DFT results

transition-state theory on HSE06-D3(BJ)//r2SCAN+rVV10 gives the reaction O-H* + TaCl5 → O-TaCl4* + HCl on a-SiO2 slab with 4.1 surface OH per nm² (lateral cell area 1.45 nm², under 10 Pa of gas) (remark: not checked against measurements; one patch of a glass that a learned potential made; the slab has a lower form) a log10 k_des (k_des in s⁻¹) for the gaseous product at 250 °C of 13.0.